Calculated properties

According to PBE0, Ba7Cd(O2)8 in Cm (no spin) has a density ρ of 5.62 g/cm3.